Computed values

crystal & symmetry & functional & TDDFT reflectance at 58.4 nm [%] & TDDFT reflectance at 30.4 nm [%] & TD-DFT optical penetration depth δ$_{p}$ at λ = 58.4 nm [nm] & TD-DFT optical penetration depth δ$_{p}$ at λ = 30.4 nm [nm] \\
\hline
orthorhombic Li$_{2}$Th$_{2}$Si$_{3}$ & Cmcm & r2SCAN meta-GGA & 2.3 & 0.65 & 21.3 & 43.2 \\
Re14RuOs & P-6m2 & r2SCAN meta-GGA & 49.7 & 0.29 & 3.9 & 37.2 \\
chalcopyrite BeCN$_{2}$ & - & r2SCAN meta-GGA & 32.9 & 3.34 & 4.7 & 21.1 \\
Li2LaAlS4 & I-42m & r2SCAN meta-GGA & 6.4 & 0.37 & 14.8 & 116.1 \\
orthorhombic MgAl$_{2}$S$_{4}$ & Imma & r2SCAN meta-GGA & 11.6 & 0.24 & 20.4 & 354.4 \\
rhombohedral Os$_{2}$Ir$_{3}$ & R-3m & r2SCAN meta-GGA & 36.0 & 2.37 & 3.4 & 15.8 \\
hexagonal W$_{5}$IrC$_{4}$ & P-6m2 & r2SCAN meta-GGA & 37.9 & 0.62 & 4.8 & 16.1 \\
Re6OsIr & P-6m2 & DFT-LDA & 45.9 & 0.32 & 3.9 & 27.6 \\
monoclinic ScGaS$_{3}$ & Cc & r2SCAN meta-GGA & 6.2 & 0.32 & 21.0 & 29.7 \\
tetragonal SiP & P4$_{2}$/m & r2SCAN meta-GGA & 5.5 & 0.14 & 47.0 & 317.4 \\
trigonal V$_{4}$S$_{7}$ & P-3 & r2SCAN meta-GGA & 27.7 & 0.12 & 9.4 & 77.9 \\
orthorhombic W$_{2}$RuB$_{6}$ & Cmcm & r2SCAN meta-GGA & 45.0 & 0.77 & 5.9 & 22.7 \\